Calculated properties

According to PBEsol, ordered BaTe0.5S2.5 (No. 35) (remark: doubtful: the cell and its end members may not have kept one structure) has an E_mix (ref. BaTe3 and BaS3, both P-421m) of -15.16 meV atom⁻¹.